DFT results

Formula	Space group	System	Theory	Remark	Result
alpha-aluminum oxide	-	C interstitial (C(i)), defects of charge +4, no scattering by free electrons or holes, mean over crystal directions	HSE06 (partly with r²SCAN force constants) + T-matrix and Boltzmann transport	the same calculation in r2SCAN missed its lab check on dopants that give free carriers; the defect's scattering is probably a little low	defect concentration for a 10% reduction in lattice thermal conductivity at 300 K 2.6e+19 cm^-3; defect concentration for a 50% reduction in lattice thermal conductivity at 300 K 4.8e+20 cm^-3
bare β-Si3N4 (0001) surface	-	surface N atom (bonded to 2 Si, and to S of the adsorbate; 0.2 Å below the adsorbate-free surface's top heavy atom) beside reacted EtSH (split into C2H5S (on N and Si) and H (on Si)), adsorbed at a surface density of 0.67 × 10¹⁴ per cm²	PBEsol ΔSCF on r²SCAN+rVV10 geometries	its lab check passed, but had no case like this; the surface is metastable, as it has a lower form; other products may be lower	N 1s binding energy (referenced to the vacuum level of the adsorbate-free surface, calibrated to one measured line) 404.38 eV; N 1s CLS relative to the substrate component 1.57 eV
amorphous InGaZnO_x (In/Ga/Zn molar ratio 1/3/6)	-	Ga atom (neighbours O at 1.83, 1.91, 1.93, 1.99 and 2.08 Å; nearest metal Zn at 2.74 Å), sample 4, generated by quenching, no defect introduced	LAK ΔSCF on r²SCAN geometries	not checked against measurements; a learned potential made the glass	core-electron binding energy shift ΔCEBE of Ga 2p from the Ga mean in the defect-free film 0.01 eV
SiH3(NMe2) adsorbed on fluorinated bixbyite In2O3(111), with 3.4 bridging F per nm²	-	coverage 0.56 per nm², intact	r²SCAN+rVV10	at best metastable, as a reacted form is lower in r2SCAN+rVV10; a bond of the surface opens	shortest bond from adsorbate N to surface In 2.44 angstrom; largest Si-N bond length change upon adsorption 0.072 angstrom; largest C-N bond length change upon adsorption 0.041 angstrom; largest Si-H bond length change upon adsorption -0.012 angstrom
a free-standing (100) film of 6 cation layers cut from monoclinic (P21/c) Hf0.5Zr0.5O2	-	Hf and Zr in alternate planes, with 2 × (O replaced by NH) on each face per 27 Å² cell	r²SCAN+rVV10	not checked against measurements	effective coordination number (ECoN) of cation layer 1, counted from the surface (average of the two surfaces) 5.7; effective coordination number (ECoN) of cation layer 2, counted from the surface (average of the two surfaces) 6.6; effective coordination number (ECoN) of cation layer 3, counted from the surface (average of the two surfaces) 6.8
peroxy linkage formed by self-trapped holes (charge state +2) in an amorphous oxide of In and Ga in the atomic ratio 1:5	-	within a few Å of an O site at EV, original Ga–O bond distances 1.84/1.89/1.95 Å, EF = EC, relative to the defect-free film	r²SCAN	a learned potential made the glass; not checked against measurements, and a related check on crystals missed; one site in one model	charged-state formation energy (q = +2) 3.62 eV
gas-phase dissociation B(CH2Ph)Cl2⁺ → B(CH2Ph)Cl⁺ (rearranged) + Cl	-	-	ωB97M-V//ωB97X-D3(BJ)	not checked against measurements	energy change on dissociation at 0 K 2.77 eV
gaseous InMe2F	-	name: fluorodimethylindium	ωB97M-V//ωB97X-D3(BJ)	-	In 5p component of the MO hosting the attached electron after geometry relaxation of the anion 42 %; In 5s component of the MO hosting the attached electron after geometry relaxation of the anion 25 %; C 2p component of the MO hosting the attached electron after geometry relaxation of the anion 12 %; H 1s component of the MO hosting the attached electron after geometry relaxation of the anion 4 %; share of the attached electron's orbital in the relaxed anion not accounted for by the isolated atoms' occupied shells 10 %; r_rms (added-electron orbital, anion at its optimized geometry) 2.2 angstrom
perovskite SrTiO3 with 3 Ba for Sr in 4 formula units	-	lowest arrangement found, (110) film at -2% biaxial strain, space group Pmm2, pseudocubic axes a ≤ b, single domain at 0 K and fixed strain	r²SCAN+rVV10 with PBEsol's Born charges and ε∞	this method missed its lab check; for one orientation of the dopants; the cell is polar, so this may be a frozen ferroelectric's response; omits the quantum motion that keeps real SrTiO3 non-polar	isotropic average of the static dielectric tensor 91.6; total (electronic + ionic) out-of-plane dielectric constant 47.0; static relative permittivity along the a axis 54.6; total (electronic + ionic) dielectric constant along b 54.6; static dielectric constant along c 166
gas-phase dissociative electron attachment e⁻ + Ti(NMe2)(OH)3 → Ti(NMe2)(OH)2⁻ + OH	-	-	r²SCAN-D4//ωB97X-D3(BJ)	not checked against measurements; a ground state's spin is unsure	thermodynamic threshold energy at 0 K 4.67 eV
single Ge atom adsorbed on free-standing puckered GeS monolayer	-	-	rev-vdW-DF2	-	q at EF = E_VBM + Eg/2 0.00 e
H-terminated diamond(111) (one H per surface C atom)	-	band of the skeletal bend at Mo bonded to C, Cl and two O (mixed with the Mo-Cl stretch of Cl bonded to Mo; one mode per cell) at the reacting site after the step C-H* + MoO2Cl2 → C-MoO2Cl* + HCl, cell area 0.9 nm²	PBEsol	the product may have lower forms; less sure, as it couples to atoms that were held	ω_harm 347 cm^-1
oxidation of the Ge–Ge bond in the germanium cluster model GeH(GeH3)(OH)–GeH3 by peracetic acid in aqueous solution	-	stepwise oxidation mechanism, 3 additional explicit waters, etchant concentration 1 mol/L	PBE0-D3(BJ)/SMD//B3LYP-D4	this method missed its lab check; the change with temperature is unreliable; ωB97M-V's barriers for Ge and SiGe are far above those from measured etch rates	log10 of the Eyring rate constant per bond (s⁻¹) at 80 °C and 1 M etchant -2.4
atomic H adsorbed on bare α-quartz SiO2(0001), closed by siloxane bridges	-	adsorbate surface density 0.70 × 10¹⁸ m⁻²	ωB97M-V//r²SCAN+rVV10	not checked against measurements	adsorption energy, defined as E(adsorbate/surface) − E(surface) − E(free adsorbate) 0.02 eV; adsorption energy with respect to 1/2 H2(g) 2.37 eV
Al7InN8	Cm	Cr dopant on an In site (Cr(In)), chemically ordered alloy	HSE06	a charge may not be stable; this method missed its lab check	max. stable charge state q 2 e
L12 zirconium trialuminide	-	(110) single crystal, transport along [001], fully diffuse surface scattering (p = 0)	r²SCAN + a Boltzmann size-effect model	not checked against measurements; its bulk resistivity comes from a calculation that missed its lab check	resistivity at 295 K for a film thickness of 5 nm 19.5 micro-ohm cm; resistivity at 295 K for a film thickness of 10 nm 14.7 micro-ohm cm; resistivity at 295 K for a film thickness of 20 nm 12.2 micro-ohm cm